Simulation summary

Formula  Symmetry  System  Method  Remark  Result
low-cristobalite SiO₂ (101) facet terminated by single silanols at 4.9/nm²  -  Cl atom (in Cl3HMoO2; bonded to Mo; accepting 2 H bonds from O; one of 2 alike) of the adsorbed product of the step O-MoCl4* + H2O2 → O-MoCl3(OOH)* + HCl (earlier: MoCl5 binds at O-H and loses Cl as HCl), coverage 0.61 per nm²  r2SCAN ΔSCF on r2SCAN+rVV10 geometries  not checked against measurements; the product may have lower forms  ΔBE(Cl 2p3/2) vs. Cl bonded to H in HCl(g) -2.79 eV; initial-state term of ΔE_B(Cl 2p3/2) relative to Cl attached to H in HCl gas -0.39 eV; core-hole screening part of the Cl 2p3/2 CLS relative to Cl bonded to H in an isolated HCl molecule -2.40 eV
reaction Co(EtCp)2* → Co(cyclo[C(CHCH3)CHCHCHCH])(EtCp)* + H* on Co/Si-terminated CoSi2(110)  -  -  rev-vdW-DF2  -  C–H distance in the transition state, breaking bond 1.57 angstrom; magnitude of the imaginary vibrational wavenumber at the saddle point, slab kept rigid 827 cm-1; q_Bader(ads) at the TS 0.18 e; change in forward activation energy on including zero-point energy -0.15 eV
a-HfO₂ with OH coverage of 6.7 nm⁻²  -  surface O atom (bonded to Hf, and to Hf of the adsorbate; level with the adsorbate-free surface's top heavy atom) beside the adsorbed product of the step O-Hf(NMe2)3* + H2O → O-Hf(NMe2)2(OH)* + HNMe2 (earlier: Hf(NMe2)4 binds at O-H and loses NMe2 as HNMe2), coverage 0.84 per nm²  r2SCAN+rVV10  one small patch, and a learned potential made the glass; the product may have lower forms  bonded O–Hf distance 2.04 angstrom; O(surface)-Hf(adsorbate) bond distance 1.89 angstrom
baddeleyite (O₂Zr)  -  substitutional C on the O site next to substitutional Cl on the O site, charge -2, spin 1/2, on the O site with 4 Zr at a mean 2.21 Å and the O site with 3 Zr at a mean 2.09 Å, about C1 symmetry, nucleus: O with 4 Zr at 2.15 to 2.28 Å, 3.75 Å from the atom with the most spin  r2SCAN on HSE06 geometries  -  net spin within the atom's Voronoi cell 0.024 electrons
aqueous conversion of [Ti(C7H4O3)(OH)4]²⁻ (octahedral, singlet, ligand bound by 1 carboxyl O and 1 phenolic O) to [TiO(C7H4O3)(OH)2]²⁻ (square pyramidal, singlet, ligand bound by 1 carboxyl O and 1 phenolic O)  -  balanced by liquid water; ligand, in any protonation state: salicylate  LC-ωPBE-D3(BJ)/SMD//B3LYP-D4 with no outer waters  not checked against measurements  ΔG⦵ at 25 °C -28.2 kJ/mol
Ni-terminated δ-Ni₂Si(100) with Sc substituted for one Ni atom 0.7 Å below the surface  -  axes b < a < c, Sc relaxes off the site  rev-vdW-DF2  this method missed its lab check on pure metals; run without spin, though it may be magnetic; reference state: a whole plane shifted sideways, so it may depend on the slab's size  energy of segregation from the corresponding site 3.8 Å deep to this site (negative if favorable) -0.92 eV
the reaction N2H4* → 2 NH2* on Mo(110) precovered with 4.5 N(CH3)2 per nm²  -  1.12 nm² cell  rev-vdW-DF2  this method missed its lab check on clean surfaces' barriers; the barrier may be too high, as the path starts above the reactants' lowest state; the layer rearranges into a higher form than its reference, and a lower one may exist; any barrier to entering the layer is left out  energy of the activated complex relative to the reactant in the gas phase 0.14 eV
aqueous conversion of [Mn(NH3)5(H2O)]³⁺ (octahedral, quintet) to [Mn(NH3)5]³⁺ (square pyramidal, quintet)  -  balanced by liquid water  PBE0-D3(BJ)/SMD//B3LYP-D4 with no outer waters  not checked against measurements  ΔG⦵ at 25 °C 20.3 kJ/mol
reaction IrH(CO)₄* + O* → IrH(CO)₃* + CO₂* on Ir(111) precovered with 7.4 O per nm²  -  1.61 nm² cell  rev-vdW-DF2  the barrier may be too low, as DFT didn't follow the whole path; DFT didn't follow the whole path; an earlier saddle may be higher  Ir–C distance in the transition state, breaking bond 2.68 angstrom; d(C–O) at the transition state for the incipient bond 1.92 angstrom; magnitude of the imaginary vibrational wavenumber at the saddle point, slab kept rigid 328 cm-1; q_Bader(ads) at the TS -0.56 e; change in forward activation energy on including zero-point energy 0.00 eV
Al-terminated Ni₂Al₃(10-11) slab carrying adsorbed Al(CH₃CH(CH₂)CH₃)F₂  -  -  r2SCAN+rVV10//rev-vdW-DF2  the same calculation in rev-vdW-DF2 missed its lab check on binding energies  harmonic Gibbs free energy of adsorption at 10 Pa and 200 °C -1.28 eV; harmonic Gibbs free energy of adsorption at 10 Pa and 300 °C -0.99 eV; harmonic Gibbs free energy of adsorption at 10 Pa and 400 °C -0.71 eV
oxygen interstitial defect in amorphous In-Ga-Zn oxide of metal composition In:Ga:Zn = 3:1:2  -  at a site where it rests at charge 0 as a peroxide ion, with O bonded to Zn at 1.93 Å, In at 2.44 Å, and O bonded to In at 2.27 Å, In at 2.31 Å, In at 2.32 Å, Fermi level at the conduction band minimum, against ½O2  HISS  a learned potential made the glass; not checked against measurements, and a related check on crystals missed; a single hole may be bound too weakly; one site in one model; includes a lasting rearrangement of the glass; a lower form of another sort isn't counted  formation energy of the defect in the -1 charge state 0.08 eV
pristine Cu(100)  -  surface Cu atom (bonded to 8 Cu, and to C of the adsorbate; 0.1 Å above the adsorbate-free surface's top heavy atom; one of 2 alike) beside reacted MgCp2 (split into C5H5Mg (on Cu) and C5H5 (on Cu)), coverage 0.99 per nm²  r2SCAN ΔSCF on r2SCAN+rVV10 geometries  its lab check passed, but had no case like this; other products may be lower  Cu 2p3/2 BE (vs. E_F, one-point calibration to experiment) 932.66 eV; Cu 2p3/2 relative binding energy (substrate line set to zero) -0.15 eV; initial-state Cu 2p3/2 chemical shift referenced to the substrate signal -0.31 eV; screening component of the substrate-referenced copper 2p3/2 binding-energy shift 0.16 eV
single tantalum atom on the (0001) face of zirconium  -  -  transition-state theory on r2SCAN+rVV10 with PBEsol's prefactor  this method missed its lab check on barriers; the slab's magnetism may be an artefact; the prefactor is assumed, and may be tenfold off  adatom-surface atom exchange rate per path at 25 °C 0.013 s⁻¹; adatom-surface atom exchange rate per path at 100 °C 8.3 s⁻¹; adatom-surface atom exchange rate per path at 250 °C 13000 s⁻¹; adatom-surface atom exchange rate per path at 400 °C 790000 s⁻¹
hexagonal NTa  P-62m, #189  substitutional Re on the Ta site, the lowest of the inequivalent sites, rich limits set by the pure elements or spontaneous vacancies, ignoring other compounds  r2SCAN  not checked against measurements; may not be converged with the cell's size  dissolution energy of Re from bulk Re (Ta-rich) 3.33 eV; dissolution energy of Re from bulk Re (N-rich) 0.63 eV
wurtzite GaN  -  substitutional In on the Ga site next to substitutional Mg on the Ga site, charge -1, Cs symmetry, atom: the defect's Mg, with 4 N as neighbours  r2SCAN  -  Einstein wavenumber ν̃_E in the stiffest direction with the remaining atoms held fixed 411 cm-1; middle principal Einstein frequency of the atom with the rest of the lattice held fixed 400 cm-1; lowest vibrational wavenumber from the single-atom partial Hessian (all other atoms frozen) 393 cm-1
stibnite Sb2S3  Pnma  Er on Sb's site, on the 4c site with 5 S neighbours at a mean 2.70 Å, with the pure elements as reservoirs  HSE06  a lower state may be missing; the guest's 4f shell is frozen; not checked against measurements  E_form (E_F at midgap) -4.80 eV; most stable charge state with the Fermi level at midgap 0.00 e; formation energy at the VBM for charge state +2 -5.67 eV; formation energy at the VBM for charge state 0 -4.80 eV; formation energy at the VBM for charge state -2 -1.85 eV
a-In-Zn-O (cation ratio In:Zn = 1:2)  -  Zn atom (bonded to 4 O; 3.38 Å from the defect) at interstitial H (charge -1; as a hydroxyl; nearest metals Zn at 2.3 Å, Zn at 2.5 Å, In at 2.6 Å, In at 2.6 Å and In at 2.8 Å)  HSE06 on r2SCAN geometries  such values missed their lab check; a learned potential made the glass; it may ionize in a larger cell; metals trap two of the electrons, and in HSE06 such forms are almost never as stable as charge +1; includes a lasting rearrangement of the glass  ⁶⁷Zn quadrupolar coupling constant C_Q -9.1 MHz
hexagonal B₂Ti  P6/mmm, #191  Hf diffusion via vacancies, on Ti's site, paired with a vacancy of Ti  r2SCAN  not checked against measurements; may not be converged with the cell's size  impurity–vacancy binding energy (positive if attractive) 0.04 eV
zircon-type HfO₄Si  -  substitutional P on the Si site next to a H interstitial defect, charge -1, spin 1/2, about C1 symmetry, nucleus: O with 1 Si at 1.63 Å and 2 Hf at 2.12 to 2.27 Å, 3.17 Å from the atom with the most spin  r2SCAN on HSE06 geometries  this charge is never the stable one  net spin within the atom's Voronoi cell 0.030 electrons
gaseous Hf(NH2)(NMe2)3  -  name: amidotris(dimethylamido)hafnium  G0W0@ωB97X-D3(BJ)//ωB97X-D3(BJ)  not checked against measurements  binding energy of the occupied level numbered 1 from the HOMO, degenerate sets counted once 7.9 eV; binding energy of the occupied level numbered 2 from the HOMO, degenerate sets counted once 8.1 eV; binding energy of the occupied level numbered 3 from the HOMO, degenerate sets counted once 8.3 eV; binding energy of the occupied level numbered 4 from the HOMO, degenerate sets counted once 9.1 eV; binding energy of the occupied level numbered 5 from the HOMO, degenerate sets counted once 11.0 eV; binding energy of the occupied level numbered 6 from the HOMO, degenerate sets counted once 12.4 eV
hydroxylated α-Al2O3(0001), with 15.3 bridging OH per nm²  -  reaction O-H* + (O)2Ta(NMe2)3* → (O)3Ta(NMe2)2* + HNMe2 (later ligand exchange; following O-H* + Ta(NMe2)5 → O-Ta(NMe2)4* + HNMe2 and then O-H* + O-Ta(NMe2)4* → (O)2Ta(NMe2)3* + HNMe2; the grafted Ta is bonded to two O and one OH of the surface), 1.37 nm² cell  r2SCAN+rVV10  not checked against measurements  reaction energy ΔE with the products at infinite separation 2.08 eV; ΔE_r (to separated products, best site found) -0.11 eV; ΔE_rxn to the adsorbed products, prior to product desorption 0.40 eV; desorption energy of the gas-phase product 1.68 eV
Mo3Si  Pm-3n  Au migration by the interstitial mechanism  PBEsol on r2SCAN geometries  not checked against measurements  barrier to long-range 3D migration 1.46 eV; transition-state solution energy of Au, highest saddle, vs. elemental bulk Au 8.70 eV
a-Ga-Zn-O (cation ratio Ga:Zn = 2:1)  -  Ga atom (bonded to 4 O; 2.75 Å from the defect) at interstitial H (charge -1; as a hydroxyl; nearest metals Ga at 2.4 Å, Zn at 2.5 Å, Ga at 2.7 Å, Zn at 2.8 Å and Ga at 2.9 Å)  r2SCAN  not checked against measurements; a learned potential made the glass; metals trap two of the electrons; includes a lasting rearrangement of the glass; without the cell's charged background, about 0.2 eV higher per unit of positive charge; with the core hole its sign may differ  Ga 1s binding energy shift in the initial-state approximation, relative to the Ga mean in the pristine film -0.08 eV; Ga 1s binding energy shift in the initial-state approximation, relative to the same atom without the defect -0.04 eV
slab model of the monoclinic ZrO₂ (111) surface (P21/c, free-standing, 6 cation layers)  -  bare, doped with 2 Gd for Zr and 1 O vacancy per 49 Å² cell, dopants in the middle layers  PBEsol on r2SCAN+rVV10 geometries  not checked against measurements  solution energy relative to bixbyite Gd₂O₃ and monoclinic ZrO₂ 0.608 eV per Gd; magnitude of the doping-induced change in the vacuum-level step 0.23 eV